Computed values

Q: What does HSE06 give for the Ba-Ag compound Ba₂Ag in P31m?
A: The electronic density of states near the Fermi level (within about 0.4 eV) is 0.980 states/eV per atom.

Task: estimate the r2SCAN+D3(BJ)-ATM result for Ag2InGaTe4 in I-42m (remark: doubtful: it includes the strain energy of another functional's geometry).
Answer: heat of formation -0.31 eV/atom

Task: estimate the mBEEF result for substitutional La on the Hf site (13-fold site) in hafnium telluride (Hf₅Te₄) in I4/m (20% La).
Answer: electronic density of states near the Fermi level (within about 0.4 eV) 0.764 states/eV per atom

Q: What does SevenNet-l3i5 (machine-learned potential) give for a neutral Al vacancy (site 1 of 3) in Al₃In₄As₄Sb₃ in Imm2 (28-atom cell, from the pure elements)?
A: The ΔEf is 1.76 eV.